Compound & System & Functional & Remark & pre-reaction complex (PRC) formation energy from the free gas molecule and the empty glass host [eV] \\
\hline
hydrogenated amorphous silicon, with 10% H (modelled as H12Si108) & reaction Si-H + CH3OH → Si-OCH3 + H2 of one molecule with one Si-H bond, at one 1.49 Å bond picked for a low product, with the attacked Si bonded to 1 H and 3 Si, and the leaving H to 1 Si & rev-vdW-DF2 on r²SCAN+rVV10 geometries & not checked against measurements; a learned potential made the glass; some cells of the glass have a lower form & -0.13 \\